According to PBEsol ΔSCF on r2SCAN+rVV10 geometries, a C atom (in C3H7Cl2Si; bonded to 2 H and 2 C) of the adsorbed product of the step O-H* + Si(nPr)Cl3 → O-Si(nPr)Cl2* + HCl on α-cristobalite SiO2(101) with 4.9 single silanols per nm² (coverage 0.61 per nm²) (remark: not checked against measurements; the product may have lower forms) has a core-level C 1s binding-energy shift (relative to C bonded to 2 H and 2 C in gaseous Si(nPr)Cl3) of -0.64 eV.
At the PBEsol ΔSCF on r2SCAN+rVV10 geometries level, a C atom (in C2H6Al; bonded to 3 H and Al; one of 2 alike) of reacted AlMe3 (split into C2H7AlO (with OH from the slab, on O) and CH3 (on Si)) on OH/H-terminated Si(100)-(2×1) (one of each per dimer, all OH on the same side of the dimer row) (coverage 0.85 × 10¹⁴ cm⁻²) (remark: not checked against measurements; other products may be lower) shows a C 1s binding energy shift relative to C bonded to 3 H and Al in gas-phase trimethylaluminum of -1.47 eV.
At the HSE06 ΔSCF on r2SCAN+rVV10 geometries level, a C atom (bonded to H, O and C, and to O of the surface) of intact adsorbed MeCHO on a-HfO₂ functionalized with OH at 6.7 groups/nm² (coverage 0.84 × 10¹⁴ cm⁻²) (remark: not checked against measurements; one small patch, and a learned potential made the glass; a bond of the surface opens) shows a core-level C 1s binding-energy shift (relative to C bonded to H, O and C in gaseous MeCHO) of -1.66 eV.
At the r2SCAN ΔSCF on r2SCAN+rVV10 geometries level, a C atom (in C9H24NO3Si, which has no bond to the surface; bonded to 2 H, N and C) of reacted (3-aminopropyl)triethoxysilane (turned into C9H24NO3Si (with H from the slab, with no bond to the surface)) on Ru(0001)-(1×1)-H with H in all fcc hollows (coverage 0.63 × 10¹⁴ cm⁻²) (remark: not checked against measurements; other products may be lower; the hole is probably overscreened in this small cell) shows a core-level C 1s binding-energy shift (relative to C bonded to 2 H, N and C in gaseous APTES, after adding the adsorbate-free surface's work function) of 1.44 eV and a final-state (screening) part of the C 1s shift (relative to C bonded to 2 H, N and C in gaseous APTES, after adding the adsorbate-free surface's work function) of -1.47 eV.